Computed values

[DFT (PBEsol)] In5AlP4As2 (space group P3m1): ΔHf = -0.09 eV per atom
[DFT (r2SCAN)] CoPdAg2In (space group P3m1, #156), (0001)-plane biaxial strain: +2.4%: a = 4.388 Å, c = 5.612 Å, mass per unit volume = 8.798 g/cm^3, mean distance to the closest neighbouring atom = 2.707 Å, smallest first-neighbour distance of indium = 2.802 Å, distance from indium to the furthest atom in its first coordination sphere = 3.185 Å
[DFT (r2SCAN)] molybdenum mononitride (space group P-62m, #189): DOS within ~0.2 eV of EF = 0.802 states/eV per atom, free-carrier plasma energy averaged over all directions = 4.175 eV, bare in-plane plasma frequency ωp,ab = 4.116 eV, Drude plasma energy ħω_p along the c axis = 4.290 eV, orientation-averaged ρλ product = 9.706 10⁻¹⁶ Ω m², (ρλ)_ab = 10.99 10⁻¹⁶ Ω m²
[DFT (PBEsol)] Li2Cd2PAs (space group R3m), on the lattice of Li2Cd2PSb: computed VBM–CBM gap = 0.00 eV
[DFT (r2SCAN)] CaZn2GaSi (space group I4mm, #107): computed VBM–CBM gap = 0.00 eV
[hybrid DFT (HSE06)] LaRu2SiAs (space group I4mm) (remark: without LO-TO splitting): maximum zone-center phonon frequency (no LO-TO splitting) = 377 1/cm
[DFT (PBEsol)] In4GaPSb4 (space group R3m) (remark: without LO-TO splitting): maximum zone-center phonon frequency (no LO-TO splitting) = 295 1/cm
[DFT (r2SCAN)] rock-salt zirconium carbide (space group Fm-3m, #225), uniaxial [111] strain of -1%: minimum optical phonon frequency ω_min at the Γ point (imaginary modes negative) = 402.5 1/cm
[DFT (PBEsol)] ScNi4Al (space group Cmmm, #65): ΔHf = -0.50 eV per atom
[DFT (r2SCAN)] titanium carbide (space group P6/mmm, #191), at the lattice parameters of TiO: DOS within ~0.2 eV of EF = 0.643 states/eV per atom, free-carrier plasma energy averaged over all directions = 5.343 eV, bare in-plane plasma frequency ωp,ab = 4.554 eV, Drude plasma energy ħω_p along the c axis = 6.645 eV, orientation-averaged ρλ product = 8.014 10⁻¹⁶ Ω m², (ρλ)_ab = 11.40 10⁻¹⁶ Ω m²
[DFT (PBEsol)] AgAlSe2 (space group Pmn21): ΔHf = -0.48 eV per atom
[DFT (PBEsol)] SrYSi (space group P4/nmm) (remark: without LO-TO splitting): maximum zone-center phonon frequency (no LO-TO splitting) = 236 1/cm
[DFT-LDA] Sb2Se2Te (space group R-3m, #166), uniaxial [11-20] strain of -2%: minimum optical phonon frequency ω_min at the Γ point (imaginary modes negative) = 59.96 1/cm
[hybrid DFT (HSE06)] CsRbBi2S4 (space group C2, #5), +1.2% shear, axes [100] and [010]: minimum optical phonon frequency ω_min at the Γ point (imaginary modes negative) = 35.20 1/cm
[DFT (r2SCAN)] Rh3Al (space group P63/mmc): DOS within ~0.2 eV of EF = 0.693 states/eV per atom
[MS-PBEl] Sc2S (space group P-3m1, #164): computed VBM–CBM gap = 0.00 eV
[vdW-DF3-opt1] CaSn2Pb2S5 (space group Imm2, #44) (remark: doubtful: it includes the strain energy of another functional's geometry): excess enthalpy over a mechanical mixture of Immm CaPb4S5 and Immm CaSn4S5 = 2.666 meV/atom
[DFT (r2SCAN)] LaYV2O8 (space group I-4m2, #119), at a pressure of 3 GPa: minimum optical phonon frequency ω_min at the Γ point (imaginary modes negative) = 52.32 1/cm, average ε∞ = 3.996, isotropically averaged refractive index n(λ → ∞) = 1.999, extraordinary minus ordinary refractive index = 0.189
[hybrid DFT (HSE06)] Ti2SiO6 (space group P-31m): mass per unit volume = 4.461 g/cm^3, mean distance to the closest neighbouring atom = 1.849 Å, a = 4.791 Å, c = 4.116 Å, avg. NN distance at the Si site (6 neighbors) = 1.822 Å
[vdW-DF-cx] FePd2Pt (space group Fmmm): net magnetization = 1.01 Bohr magnetons per atom
[DFT (PBEsol)] gallium phosphide (space group I4/m, #87), at a pressure of 1 GPa: a = 8.789 Å, c = 3.632 Å, mass per unit volume = 4.768 g/cm^3, mean distance to the closest neighbouring atom = 2.374 Å, avg. NN distance at the Ga site (9 neighbors) = 2.900 Å; vs lab value: GaP (F-43m) at ambient pressure: density = 4.133 g/cm³ (single crystal)
[TASK] K2CuBi (space group Cmcm): computed minimum direct band gap = 1.990 eV
[DFT (PBEsol)] Mg2HgO3 (space group C2/c): compression modulus = 140 GPa
[DFT (r2SCAN)] Au2AgIn (space group P4/mmm, #123): ΔHf = -0.13 eV per atom
[DFT (r2SCAN)] Hg3Zn5S5Se3 (space group P3m1, #156), (0001)-plane biaxial strain: +1.2%: out-of-plane strain ε⊥ for the (0001) orientation = -0.833 %
[DFT (PBEsol)] Y2ZnIn (space group P4/mmm, #123), uniaxial [001] strain of +2.4% (remark: without LO-TO splitting): maximum zone-center phonon frequency (no LO-TO splitting) = 148 1/cm
[DFT-LDA] CaAuAs (space group Amm2, #38): DOS within ~0.4 eV of EF = 0.264 states/eV per atom
[DFT (PBEsol)] Zr2InS (space group R3m, #160): intrinsic resistivity at 300 K = 36.6 μΩ-cm
[PET-OMat-S+D3(BJ) (machine-learned potential)] P2S3 (space group P21/c) (remark: without LO-TO splitting): maximum zone-center phonon frequency (no LO-TO splitting) = 501 1/cm
[DFT (PBEsol)] Sr4GeTeI2 (space group P2/m, #10): volume per atom = 37.0 Å³/atom
[hybrid DFT (HSE06)] TaNi5 (space group Cmmm, #65), at the lattice parameters of VNi5: computed VBM–CBM gap = 0.00 eV
[hybrid DFT (HSE06)] Sr3SSe2 (space group P-3m1, #164), uniaxial [1-100] strain of +0.5%: minimum optical phonon frequency ω_min at the Γ point (imaginary modes negative) = 77.46 1/cm